| formula | symmetry | system | method | remark | result |
|---|---|---|---|---|---|
| tetragonal strontium titanium oxide | I4/mcm | pair made of an Al substitutional on Ti and H at an interstitial site, 0 charge state, slightly distorted from Cs to C1 symmetry | r²SCAN | the perfect host has unstable modes in r2SCAN | bond length H-O (at the defect) 0.968 Å; distance H···O (to the nearest acceptor that the defect's H faces) 1.927 Å; mean distance from Al to 6 O neighbours (for the defect's Al) 1.917 Å; net spin moment 0 μB |
| zircon-type ZrSiO4 | - | pair made of a Si-site vacancy and H at an interstitial site, -3 charge state, slightly distorted from Cs to C1 symmetry | HSE06 at r2SCAN's lattice | - | bond length H-O (at the defect) 0.975 Å; distance H···O (to the nearest acceptor that the defect's H faces) 2.082 Å |